| Compound | Space group | Case | Method | Surface energy [J/m2] |
|---|---|---|---|---|
| orthorhombic InNa5O4 (010) surface | Pmmn | 15.2-Å-thick slab | HSE06 | 0.7 |
| orthorhombic Ca2In (010) surface | Pnma | 5.3-Å-thick slab | PET-MAD-S 1.6 (machine-learned potential) | 0.6 |